4H-SiC, C vacancy adjacent to a substitutional As impurity at the Si site (V_C–As_Si), 4H polytype, charge 0, spin 1/2, on the hexagonal site of Si and the quasi-cubic site of C, about Cs symmetry, nucleus: Si with 4 C at 1.88 to 1.89 Å, 3.05 Å from the atom with the most spin by HSE06 (remark: the isotropic part lacks core polarization) → isotropic ²⁹Si hyperfine coupling a -26.6 MHz, axial ²⁹Si hyperfine coupling b (A∥ = a + 2b) -2.88 MHz
underdense amorphous InGaZnO4 of density 4.75 g/cm³, Zn atom (bonded to 4 O; 3.40 Å from the defect) at an O vacancy holding one H (charge +1; as H on metal; the missing O was bonded to 2 In, 1 Ga and 1 Zn; nearest metals Ga at 2.0 Å, In at 2.0 Å, In at 2.5 Å, Zn at 2.8 Å and Zn at 3.5 Å) by LAK on r2SCAN geometries (remark: such values missed their lab check; a learned potential made the glass) → quadrupole coupling C_Q of ⁶⁷Zn 23.6 MHz
single gas-phase pair of neutral Mg and Ir atoms, lowest state found, E(AB) − E(A) − E(B) by scalar-relativistic LDA (remark: not checked against measurements; lacks spin-orbit coupling, which matters here) → interaction energy (0.9 Å apart) 165.5 eV, interaction energy (1 Å apart) 103.1 eV, interaction energy (1.1 Å apart) 64.44 eV, interaction energy (1.2 Å apart) 40.50 eV, interaction energy (1.3 Å apart) 25.39 eV, interaction energy (1.4 Å apart) 15.83 eV
single gas-phase pair of neutral Ti and V atoms, collision treated classically, repulsive wall only, lowest state found, as a function of relative translational energy by scalar-relativistic LDA (remark: not checked against measurements) → momentum-transfer cross section (at 100 eV) 2.87 Å², momentum-transfer cross section (at 300 eV) 1.78 Å², momentum-transfer cross section (at 1000 eV) 0.969 Å², momentum-transfer cross section (at 3000 eV) 0.466 Å²
gaseous Sn(CH2Ph)Cl3, name: (benzyl)trichlorotin by ωB97M-V//ωB97X-D3(BJ) (remark: not checked against measurements) → vertical ionization energy 8.94 eV, adiabatic ionization energy 8.59 eV, vertical electron affinity 0.42 eV, adiabatic electron affinity 1.91 eV, anion vertical detachment energy 3.44 eV
gas-phase ion-pair formation e⁻ + Si(OMe)2(OEt) → Si(OMe)2⁺ + OEt⁻ + e⁻ by ωB97M-V//ωB97X-D3(BJ) (remark: not checked against measurements) → thermochemical threshold energy at 0 K 9.63 eV
reaction SiBr3I* → SiBr3* + I* on Si-terminated ZrSi2(021) (axes c < a < b) by RPBE//rev-vdW-DF2 (remark: the saddle is mainly another motion than the bond's breaking) → energy of the transition state relative to the gas-phase reactant 0.32 eV
acid dissociation [Ru(HO2)(H2O)5]²⁺ ⇌ [Ru(HO2)(OH)(H2O)4]⁺ + H⁺ in water, ligand, in any protonation state: peroxide by ωB97M-V/SMD//B3LYP-D4 with no outer waters and a literature proton hydration energy (remark: this method missed its lab check; the method's mean absolute error on like measurements is 4.1 log units) → pKa at 25 °C -0.5, standard Gibbs energy of reaction at 25 °C -3.1 kJ/mol
180-degree domain wall lying in (110) in ferroelectric Pca21 Zr0.75Hf0.25O2, with the tetragonal pattern reversed and the polar layers in register, cations ordered with one Hf in each 12-atom cell by PBEsol (remark: not checked against measurements) → wall energy 150 mJ/m², barrier for the whole wall to move one step (with oxygen crossing the cation plane) 56.9 mJ/m², change in polarization across the wall (with oxygen crossing the cation plane) 133.2 μC/cm²
Ti(N(CH3)2)2Cl2 adsorbed on Al-terminated Al3Ti(110) by optB88-vdW//rev-vdW-DF2 (remark: the same calculation in rev-vdW-DF2 missed its lab check) → adsorption energy (negative if bound) -2.23 eV, formation energy (against Ti(s), CH4(g), NH3(g), HCl(g) and H2(g)) -2.49 eV
alpha-quartz GeO2, substitutional As impurity at the O site (As_O) by r²SCAN → distance from the As atom to its nearest neighbour, Ge (charge 0) 2.30 Å, displacement of the As atom from the lattice site (charge 0) 0.84 Å, distance from the As atom to its nearest neighbour, Ge (charge -1) 2.27 Å, displacement of the As atom from the lattice site (charge -1) 0.92 Å
HfB2 [P6/mmm], slip by 1/3[11-20] on (0001), between atomic planes 1.74 Å apart by PBEsol on r2SCAN geometries (remark: not checked against measurements) → unstable stacking fault energy (relaxed only along the normal) 3719 mJ/m²
wurtzite-structure (B4) CoO(0001) with 5.7 bridging OH per nm², standing in for the native oxide of cobalt, MoO2Cl2 adsorbed, slab cell with a surface area of 1.40 nm² by transition-state theory on rev-vdW-DF2//r2SCAN+rVV10 (remark: not checked against measurements; includes a rearrangement of the surface; this method nearly closes the oxide's gap) → Arrhenius activation energy of molecular desorption (250 °C) 2.53 eV, log10 of the rate constant of molecular desorption in s⁻¹ (150 °C) -12.5, log10 of the rate constant of molecular desorption in s⁻¹ (250 °C) -6.7, log10 of the rate constant of molecular desorption in s⁻¹ (350 °C) -2.8, log10 of the rate constant of molecular desorption in s⁻¹ (450 °C) 0.0
AlN(10-10) with full NH2 coverage of the surface Al sites and full H coverage of the surface N sites (one per site), reaction N-H* + SiH2Cl2 → N-SiH2Cl* + HCl (first ligand exchange), lateral cell area of 0.93 nm² by HSE06-D3(BJ)//r2SCAN+rVV10 (remark: not checked against measurements) → adsorption energy before reaction (negative if bound) -1.29 eV, reaction energy (from the separated reactants to the separated products) -0.20 eV, reaction energy (from the separated reactants to the separated products, at the best site found) -0.35 eV, reaction energy (from the separated reactants to the adsorbed products, before desorption) -0.66 eV, desorption energy of the gaseous product 0.47 eV
silyl-transfer reaction ZrF4 + Si2H6 → Zr(SiH3)F3 + SiH3F in the gas phase by CCSD(T)//ωB97X-D3(BJ) (remark: not checked against measurements; its basis overbinds saddles with such heavy atoms, so the barrier is probably too low) → activation enthalpy at 298 K (from separated reactants, singlet path) 139.6 kJ/mol
decomposition of surface-bound NCCN to 2 surface-bound CN fragments on the Rh(211) facet by r2SCAN+rVV10//rev-vdW-DF2 (remark: not checked against measurements; the slab's lower magnetic state isn't used) → reaction energy (each species adsorbed separately) -1.99 eV